Computed values

Pt2In3 (No. 164) was studied in PET-OMat-S (machine-learned potential), where its elastic constant C44 equals 42.66 GPa, its Poisson's ratio (Hill average) equals 0.339, its longitudinal speed of sound in a polycrystal equals 3.578 km/s, its transverse speed of sound in a polycrystal equals 1.765 km/s and its elastic Debye temperature equals 214.3 K.
Hf4TiBN4 (No. 87) was studied in MACE-MPA-0 (machine-learned potential), where its elastic constant C44 equals 146.5 GPa, its Poisson's ratio (Hill average) equals 0.246, its longitudinal speed of sound in a polycrystal equals 6.351 km/s, its transverse speed of sound in a polycrystal equals 3.688 km/s and its elastic Debye temperature equals 538.0 K.
Within hybrid DFT (HSE06), LaFe2CoC (No. 123) (remark: doubtful: the cell isn't fully relaxed) is found to have an elastic constant C44 of -88.99 GPa and a largest spin moment on one atom of 2.740 μB.
Within PET-OMat-S (machine-learned potential), WNi2Si3 (No. 160) is found to have an elastic constant C44 of 62.36 GPa, a Poisson's ratio (Hill average) of 0.357, a longitudinal speed of sound in a polycrystal of 5.503 km/s, a transverse speed of sound in a polycrystal of 2.595 km/s and an elastic Debye temperature of 361.2 K.